DFT results

IrCu8 (space group I4/mmm) by r2SCAN => elastic stiffness constant C11 295 GPa, elastic stiffness constant C12 92.9 GPa, elastic stiffness constant C13 160 GPa, elastic stiffness constant C33 218 GPa, elastic stiffness constant C44 94.0 GPa, elastic stiffness constant C66 22.7 GPa
La5YIn4 (space group P4/mmm) by r2SCAN => elastic stiffness constant C11 60.2 GPa, elastic stiffness constant C12 35.8 GPa, elastic stiffness constant C13 41.2 GPa, elastic stiffness constant C33 54.4 GPa, elastic stiffness constant C44 37.9 GPa, elastic stiffness constant C66 33.9 GPa
Ag2TiSnS4 (space group Pmn21) by r2SCAN => elastic stiffness constant C44 2.6 GPa, elastic stiffness constant C55 8.1 GPa, elastic stiffness constant C66 10.5 GPa
Mg3PtAg (space group Cmcm) by r2SCAN => elastic stiffness constant C11 155 GPa, elastic stiffness constant C12 67.6 GPa, elastic stiffness constant C13 26.9 GPa, elastic stiffness constant C22 62.8 GPa, elastic stiffness constant C23 67.3 GPa, elastic stiffness constant C33 157 GPa
Pd9Sn2Te (space group P4/mmm) by r2SCAN => elastic stiffness constant C11 206 GPa, elastic stiffness constant C12 133 GPa, elastic stiffness constant C13 130 GPa, elastic stiffness constant C33 207 GPa, elastic stiffness constant C44 46.1 GPa, elastic stiffness constant C66 58.7 GPa
Ca2Pt2Ag (space group Immm) by r2SCAN => elastic stiffness constant C44 23.2 GPa, elastic stiffness constant C55 26.1 GPa, elastic stiffness constant C66 39.1 GPa
Sc2TaCo2 (space group Immm) by r2SCAN => elastic stiffness constant C11 170 GPa, elastic stiffness constant C12 132 GPa, elastic stiffness constant C13 80.2 GPa, elastic stiffness constant C22 230 GPa, elastic stiffness constant C23 58.5 GPa, elastic stiffness constant C33 155 GPa
MgCu2Ga4 (space group C2/m) by r2SCAN (remark: elastically unstable) => elastic stiffness constant C11 134 GPa, elastic stiffness constant C12 56.3 GPa, elastic stiffness constant C13 69.5 GPa, elastic stiffness constant C22 112 GPa, elastic stiffness constant C23 64.2 GPa, elastic stiffness constant C33 97.3 GPa
Cs2HgSe2 (space group Pbam) by r2SCAN+rVV10 => elastic stiffness constant C44 11.9 GPa, elastic stiffness constant C55 5.1 GPa, elastic stiffness constant C66 5.9 GPa
AgP2O6 (space group Cmcm) by r2SCAN => elastic stiffness constant C44 44.9 GPa, elastic stiffness constant C55 0.3 GPa, elastic stiffness constant C66 46.5 GPa
VFeNiPt (space group I-4m2) by r2SCAN => elastic stiffness constant C11 270 GPa, elastic stiffness constant C12 170 GPa, elastic stiffness constant C13 151 GPa, elastic stiffness constant C33 282 GPa, elastic stiffness constant C44 119 GPa, elastic stiffness constant C66 149 GPa
ScZr2In3 (space group Cmmm) by r2SCAN => elastic stiffness constant C44 76.3 GPa, elastic stiffness constant C55 77.0 GPa, elastic stiffness constant C66 45.8 GPa
C10H6Cl2N2S2 (space group P-1) by r2SCAN+rVV10 => elastic stiffness constant C45 1.1 GPa, elastic stiffness constant C46 -1.8 GPa, elastic stiffness constant C56 0.7 GPa
Ag2Mg(SeO3)2 (space group C2/m) by r2SCAN (remark: elastically unstable) => elastic stiffness constant C44 -10.9 GPa, elastic stiffness constant C55 34.5 GPa, elastic stiffness constant C66 21.6 GPa, elastic stiffness constant C15 35.0 GPa, elastic stiffness constant C25 -0.1 GPa, elastic stiffness constant C35 7.4 GPa
FeCo3 (space group I4/mmm) by r2SCAN => elastic stiffness constant C11 230 GPa, elastic stiffness constant C12 181 GPa, elastic stiffness constant C13 193 GPa, elastic stiffness constant C33 232 GPa, elastic stiffness constant C44 133 GPa, elastic stiffness constant C66 127 GPa
C8H34Co4N4O18P6 (space group P-1) by r2SCAN+rVV10 => elastic stiffness constant C11 29.7 GPa, elastic stiffness constant C12 17.1 GPa, elastic stiffness constant C13 13.6 GPa, elastic stiffness constant C22 36.6 GPa, elastic stiffness constant C23 15.3 GPa, elastic stiffness constant C33 27.1 GPa
Sr2PdH4 (space group Pnma) by r2SCAN => elastic stiffness constant C11 87.1 GPa, elastic stiffness constant C12 28.3 GPa, elastic stiffness constant C13 30.9 GPa, elastic stiffness constant C22 92.0 GPa, elastic stiffness constant C23 27.1 GPa, elastic stiffness constant C33 88.9 GPa
MgMnTe4 (space group P21/c) by r2SCAN+rVV10 => elastic stiffness constant C11 79.9 GPa, elastic stiffness constant C12 27.5 GPa, elastic stiffness constant C13 27.1 GPa, elastic stiffness constant C22 80.8 GPa, elastic stiffness constant C23 26.7 GPa, elastic stiffness constant C33 80.5 GPa
FeTi3Sn2(PO4)6 (space group P1) by r2SCAN+U => elastic stiffness constant C11 96.2 GPa, elastic stiffness constant C12 3.3 GPa, elastic stiffness constant C13 37.9 GPa, elastic stiffness constant C22 99.3 GPa, elastic stiffness constant C23 36.9 GPa, elastic stiffness constant C33 119 GPa
Yb2Ge2O7 (space group Fd-3m) by r2SCAN => elastic stiffness constant C11 406 GPa, elastic stiffness constant C12 128 GPa, elastic stiffness constant C44 121 GPa
Cs2Al2O(AsO4)2 (space group P-1) by r2SCAN => elastic stiffness constant C24 8.2 GPa, elastic stiffness constant C25 -3.6 GPa, elastic stiffness constant C26 15.2 GPa, elastic stiffness constant C34 -0.2 GPa, elastic stiffness constant C35 2.2 GPa, elastic stiffness constant C36 -3.1 GPa
La2RhAu2 (space group C2/m) by r2SCAN => elastic stiffness constant C44 16.3 GPa, elastic stiffness constant C55 30.5 GPa, elastic stiffness constant C66 12.9 GPa, elastic stiffness constant C15 7.8 GPa, elastic stiffness constant C25 8.6 GPa, elastic stiffness constant C35 7.6 GPa
LaGaSe3 (space group C2/m) by r2SCAN+rVV10 => elastic stiffness constant C11 81.4 GPa, elastic stiffness constant C12 37.5 GPa, elastic stiffness constant C13 42.6 GPa, elastic stiffness constant C22 101 GPa, elastic stiffness constant C23 44.5 GPa, elastic stiffness constant C33 77.1 GPa
RbCdI3·H2O (space group Cc) by r2SCAN+rVV10 => elastic stiffness constant C44 4.9 GPa, elastic stiffness constant C55 6.3 GPa, elastic stiffness constant C66 5.6 GPa, elastic stiffness constant C15 -0.5 GPa, elastic stiffness constant C25 0.2 GPa, elastic stiffness constant C35 -0.6 GPa